First-principles data

| Crystal | Symmetry | Case | Functional | Result |
|---|---|---|---|---|
| Hf3Ru6InGa2 | Immm | - | r2SCAN+SOC | electronic density of states near the Fermi level (within about 0.4 eV) 0.857 states/eV per atom; energy relative to the composition-weighted average of HfRu2In and HfRu2Ga in their Fm-3m forms 8.301 meV/atom |
| GeTe2 | P2_1/c | under 6 GPa pressure | HSE06+D3(BJ) | electronic density of states near the Fermi level (within about 0.4 eV) 0.179 states/eV per atom |
| SrCu2O3 | Pmmn | -1% uniaxial strain parallel to [001] | optB86b-vdW | electronic density of states near the Fermi level (within about 0.4 eV) 0.302 states/eV per atom |
| HfZr2Ir6Pt3 | C2/m | - | HSE | electronic density of states near the Fermi level (within about 0.4 eV) 0.329 states/eV per atom; arithmetic mean of the Voigt and Reuss shear moduli 180.6 GPa; polycrystalline Young's modulus (Hill) 448.4 GPa; highest Γ-point phonon frequency of the simulation cell 222.3 1/cm; energy relative to the composition-weighted average of ZrIr2Pt and HfIr2Pt in their P4/mmm forms 0.402 meV/atom; Poisson's ratio from the Hill-averaged bulk and shear moduli 0.242 |